Simulation summary

Calculations on F at an interstitial site in amorphous In-Ga-Zn oxide (In:Ga:Zn = 2:3:1 at. ratio) (charge: -1, species: fluoride, F neighbors: In 2.08 Å, In 2.14 Å, In 2.63 Å) with DFT (r2SCAN) (remark: a learned potential made the glass) yield a highest harmonic wavenumber of the defect's atoms, with the host held of 450 cm-1 and a Bader charge of that F of -0.79 e.
Calculations on the O-site F dopant in amorphous InGaZnO (In/Ga/Zn = 1/1/4) (charge -1, as a fluoride ion, with two electrons trapped near it, with F bonded to In at 2.12 Å, Zn at 2.16 Å) with DFT (r2SCAN) (remark: a learned potential made the glass; in a larger cell the conduction band may take its electrons) yield a highest harmonic wavenumber of the defect's atoms, with the host held of 350 cm-1 and a Bader charge of that F of -0.81 e.
With DFT (r2SCAN), we obtain for the O-site Cl dopant in amorphous InGaZnO (In/Ga/Zn = 1/3/2) (charge +1, as a chloride ion, with Cl bonded to Ga at 2.25 Å, Zn at 2.46 Å, Zn at 2.70 Å) (remark: a learned potential made the glass) a highest harmonic wavenumber of the defect's atoms, with the host held of 308 cm-1 and a Bader charge of that Cl of -0.63 e.
Calculations on interstitial Cl in non-crystalline Ga-Zn oxide of metal ratio Ga:Zn = 2:1 (charge -1, as a chloride ion, with Cl bonded to Zn at 2.48 Å, Zn at 2.56 Å, Ga at 2.70 Å, Zn at 2.77 Å) with DFT (r2SCAN) (remark: a learned potential made the glass) yield a highest harmonic wavenumber of the defect's atoms, with the host held of 222 cm-1 and a Bader charge of that Cl of -0.69 e.
Calculations on the F-for-O substitution in amorphous In-Ga oxide with 1 In to every 2 Ga (charge -1, as a fluoride ion, with two electrons trapped near it, with F bonded to Ga at 1.98 Å, Ga at 2.04 Å) with DFT (r2SCAN) (remark: a learned potential made the glass) yield a highest harmonic wavenumber of the defect's atoms, with the host held of 365 cm-1 and a Bader charge of that F of -0.81 e.
With DFT (r2SCAN), we obtain for the N-for-O substitution in amorphous Ga-Zn oxide with 1 Ga to every 1 Zn (-1 charge state, nitride N coordinated by one Ga (1.86 Å) and three Zn (1.90, 1.92, 2.03 Å)) (remark: a learned potential made the glass) a highest harmonic wavenumber of the defect's atoms, with the host held of 688 cm-1 and a Bader charge of that N of -1.53 e.
Calculations on the O-site F dopant in low-density a-InGaZnO4 (4.75 g/cc) (net charge +1, twofold-coordinated fluoride, F–In distances 2.10 and 2.21 Å) with DFT (r2SCAN) (remark: a learned potential made the glass) yield a highest harmonic wavenumber of the defect's atoms, with the host held of 412 cm-1 and a Bader charge of that F of -0.78 e.
With DFT (r2SCAN), we obtain for the Cl-for-O substitution in amorphous Ga-Zn oxide with 5 Ga to every 1 Zn (charge -1, as a chloride ion, with two electrons trapped near it, with Cl bonded to Ga at 2.40 Å, Ga at 2.47 Å) (remark: a learned potential made the glass) a highest harmonic wavenumber of the defect's atoms, with the host held of 269 cm-1 and a Bader charge of that Cl of -0.67 e.